Simulation summary

- dissociation of adsorbed CH3C(CH3)O into adsorbed CH3C(CH2)O and H on the N/Ti-terminated TiN(100) surface: r2SCAN+rVV10//rev-vdW-DF2 (remark: the same calculation in rev-vdW-DF2 missed its lab check) energy barrier for the surface reaction from the adsorbed initial state 1.14 eV, E_TS − E(gas-phase reactant) -0.18 eV